SiH<sub>2</sub>F<sub>2</sub>* → SiHF<sub>2</sub>* + H* on the Mo/Si-terminated (110) surface of tetragonal MoSi<sub>2</sub> / rev-vdW-DF2 (remark: not checked against measurements) / energy of reaction with all species adsorbed separately: 0.02 eV